## InAuCu2Sn8 (No. 139)
DFT (r2SCAN) results
lowest optical phonon at the zone centre (negative if imaginary): 36.23 cm⁻¹

## CdCuOS (No. 129), -1.5% (100) biaxial strain
DFT-LDA results
density of states within about 0.2 eV of the Fermi level: 0.312 states/eV per atom

## Cu5Ag (No. 216)
WC results
density of states within about 0.2 eV of the Fermi level: 0.328 states/eV per atom

## LiCuInAlTe4 (No. 82)
PET-MAD-S 1.6+D3(BJ) (machine-learned potential) results
energy of formation: -0.59 eV per atom

## IrRhZnGa (No. 216), -1.5% (110) biaxial strain
DFT (r2SCAN) results
computed band gap: 0.00 eV

## β-lead(IV) oxide, +0.75% uniaxial strain parallel to [100]
hybrid DFT (HSE06) results
computed band gap: 0.39 eV
expt.: unstrained PbO2 (β, P42/mnm): optical gap = 1.7 eV

## Mg2Cd2Hg2Te3S3 (No. 5)
DFT (PBEsol) results
hole mass (harmonic mean over directions): 0.354 m_e
shear modulus (Hill average): 14.85 GPa
Young's modulus (Hill average): 40.30 GPa
highest zone-centre vibration of the computed cell: 338.0 cm⁻¹
energy of mixing from MgCdHgS3 and MgCdHgTe3 in the Imm2 structure: 20.32 meV/atom
Poisson's ratio (Hill average): 0.357

## RbCuSe (No. 139)
DFT (r2SCAN) results
remark: without LO-TO splitting
top optical phonon: 326 cm⁻¹